Computed values

* YB2C2 (P4/mbm): PBEsol phonon-limited resistivity along the most conductive direction at 300 K 14.58 μΩ-cm, resistivity anisotropy ρ_max/ρ_min 1.02, phonon-limited electrical resistivity at 77 K from the Ziman formula 1.00 μΩ-cm, temperature coefficient of the phonon-limited resistivity at 300 K 0.476 % per K, τ_Drude(300 K) 12.3 fs, ħω_p (PBEsol) 5.19 eV
* W2SmCsO8 (C2/c): r2SCAN+rVV10 calculated density 7.77 g cm⁻³, energy relative to competing phases -32 meV per atom
* In2GeSiSe2 (R3m): HSE06+D3 V/N 25.6 Å³ per atom
* CaSnO2H2S2 (P-3m1): r2SCAN+rVV10 enthalpy of formation -1.45 eV/atom
* Ga8Ge2As8H9Cl8F (P3m1): r2SCAN with independent particles and HSE06's gap, where absorption reaches 1 per μm threshold energy hν for an absorption coefficient of 1 per micron 1.61 eV
* MgHf2N3 (Immm): r²SCAN width of the transparency window above the lowest plasmon 0.40 eV, bandwidth of hyperbolic dispersion 0.80 eV, chroma √(a*² + b*²) 34, CIE L* 61, a* 10, b* component in CIE L*a*b* color space 32
* Cs3BiTe3 (Pnma), (120) surface: r2SCAN+rVV10 surface energy γ 0.26 J/m^2
* MoW (Fd-3m): r2SCAN, from the optical spectrum Drude plasma energy ħω_p 7.49 eV
* IrCo4Fe (P4/mmm): r²SCAN largest atomic magnetic moment 3.03 μ_B, magnetisation μ0M 1.92 T, abs(P(EF)) 61 %, ferromagnetic stabilization energy relative to the lowest competing magnetic order 43 meV per magnetic atom
* Ru3W (P63/mmc): r2SCAN, at 300 K with vibrations mean atomic volume at T = 300 K (r²SCAN, lattice vibrations included) 14.14 Å³ per atom
* LuGeSe3 (P-31m): r2SCAN+rVV10 shear modulus of elasticity 18 GPa, modulus of elasticity 45 GPa
* Nb3ScO6 (R-3c): HSE06 calculated smallest direct band-gap energy Eg,dir 1.94 eV, calculated Eg (with SOC) 1.89 eV, calculated density 5.93 g cm⁻³, energy relative to competing phases -49 meV per atom
* potassium fluoride (P63/mmc), (11-24) slab: r²SCAN ionization potential 6.09 eV [experiment: KF (Fm-3m): ionisation energy = 10.44 eV (photoelectric threshold)]
* Sc4Mg3O8 (R-3m): r²SCAN (remark: the magnetic order is undecided) total magnetic moment per atom 0.00 μB per atom
* Ag3LiSi2P4 (C2): r²SCAN V/N 18.2 Å³ per atom
* Ga2SeS (P63mc), (10-17) slab: r2SCAN+rVV10 (remark: perhaps lowered by a distortion) surface energy γ 0.75 J/m^2
* Na3Se4 (P-6m2): r2SCAN+rVV10 calculated E_gap 0.00 eV
* TlSbO2 (Pbcm): PBEsol bulk modulus B 21 GPa
* CaI2Cl4 (Imma): HSEsol (remark: without LO-TO splitting) top zone-centre optical mode 299 cm-1
* Th2LuH6 (I4/mmm): r²SCAN enthalpy of formation -0.63 eV/atom
* CaAs2O6 (P-31m): r2SCAN+rVV10 shear modulus of elasticity 75 GPa, modulus of elasticity 190 GPa
* Zn2GeAs2I2 (P-4m2): r2SCAN+rVV10 total magnetic moment per atom 0.00 μB per atom
* SnCa3Te4 (Pm-3m): HSE06 calculated E_gap 0.70 eV
* NiZr2P2 (P63/mmc): r²SCAN total magnetic moment per atom 0.00 μB per atom